Computed values

When hexagonal ZrPo (10-10) (No. 194) (16.3 Å thick layer) is calculated with HSE (remark: doubtful: it includes the strain energy of another functional's geometry), the surface formation energy is 0.64 J/m2.

We ran GGA-PBEsol on tetragonal LaBi3 (100) (No. 139) (11.8 Å thick layer) and found that its average DOS within approximately ±0.2 eV of the Fermi level is 0.571 states/eV per atom.

We ran HISS on trigonal Ti6Ta2Mo (0001) (No. 147) (11.2 Å thick layer) (remark: doubtful: the cells may differ in a second way, such as a distortion that only some of them made, so their differences needn't come from the stated change) and found that its average DOS within approximately ±0.2 eV of the Fermi level is 0.914 states/eV per atom.

When orthorhombic Sc2Ru3In (100) (No. 65) (8.8 Å thick layer) is calculated with r²SCAN, the E_vac − E_F is 4.32 eV.

We ran HSE on trigonal NaBa3Nb2O9 (No. 164) and found that its average DOS within approximately ±0.4 eV of the Fermi level is 0.504 states/eV per atom.

When a 2D slab of monoclinic WSnS4 (No. 12) (thickness 1 layer) is calculated with r2SCAN+rVV10 (remark: doubtful: it includes the strain energy of another functional's geometry), the ΔH_f is -0.35 eV/atom.

When tetragonal SbVO4 (No. 109) is calculated with sX-LDA (remark: doubtful), the computed largest spacing between adjacent energy levels near the Fermi level is 2.356 eV.

We ran LDA on the point defect P_As⁰ (site 2 of 3) in triclinic ordered GaP0.625As0.375 (No. 1) (pure-element reservoirs, 32-atom supercell) (remark: doubtful: it includes the strain energy of another functional's geometry) and found that its formation energy E_f is -0.15 eV.